Computed values

rMS-RPBEl run on MgYCu4 (F-43m), neutral Y vacancy, 24-atom cell finished: density of states within about 0.4 eV of the Fermi energy = 0.500 states/eV per atom